Within GGA-PBEsol, MgO6Sr2U [#225] is found to have a D_calc of 6.439 g/cc, a mean distance to the closest neighbouring atom of 2.213 Å, a lattice constant a of 8.195 Å and an average distance from the Mg site to its 6 nearest neighbors of 2.039 Å.

Within r²SCAN, Ni2In [Pnma] is found to have a D_calc of 9.493 g/cc, a mean distance to the closest neighbouring atom of 2.552 Å, a lattice constant a of 5.303 Å, a b-axis length of 3.932 Å, a c-axis lattice parameter of 7.792 Å and an average distance from the Ni site to its 12 nearest neighbors of 2.676 Å.

HoSCl [Pmmn] was studied in rev-vdW-DF2, where its longest Ho–neighbour distance in the first coordination sphere equals 2.738 Å.

Within PET-OMat-S (machine-learned potential), Ta2Ir12AlGa [I4/mmm] is found to have a lowest ω_opt(Γ) (< 0 if imaginary) of 85.78 cm-1.

Within GGA-PBEsol, Ba3GeHfO7 [#107] is found to have an electron effective mass m* of 0.61 mₑ.

C6H14AgN4O12 [#2] ((001) in-plane biaxial strain of +1%) was studied in r2SCAN+D3(BJ), where its E_strain equals 0.234 meV per atom and its mean in-plane normal stress in the tension-positive convention equals 0.441 GPa.

Within SCAN, TiSi3O8 [P2/m] is found to have a calculated band-gap energy of 1.59 eV.

Within r²SCAN, AgF6Na2Tl [#146] (pressure: 7.5 GPa) is found to have an electron effective mass m* of 0.61 mₑ.

Within GLLB-SC, AsGaInP [#25] ((001) in-plane biaxial strain of +0.8%) is found to have a calculated minimum vertical band gap of 0.802 eV.

In5GaSb5As [P3m1] (+1.5% biaxial strain in the (0001) plane) was studied in HSE12, where its calculated minimum vertical band gap equals 0.237 eV.

Within GW (G₀W₀@PBE), CS14 [#166] (pressure: 8 GPa) is found to have a calculated minimum vertical band gap of 3.298 eV.

Al2S5SeZn3 [#146] was studied in r²SCAN, where its median energy of optical transitions equals 6.883 eV.

Within HSE, Co2GdGe2 [#139] (remark: not the ground state; doubtful: the cells may be in different spin or electronic states, so their differences needn't come from the stated change) is found to have a DOS near EF (about ±0.2 eV) of 0.208 states/eV per atom.

Nb4Mo2Si3Ge [Imma] was studied in r²SCAN, where its average volume per atom equals 15.5 Å^3/atom.

PbS2Sn [#38] (+2% biaxial strain parallel to (001), zero out-of-plane strain) was studied in TASK, where its hole effective mass (harmonic mean over directions) equals 0.264 mₑ.

Fe3C2 [Cmcm] was studied in HISS (remark: doubtful: it relaxed to a cell whose proportions differ from the given one's by over 8%), where its magnetic moment equals 1.60 μB per atom.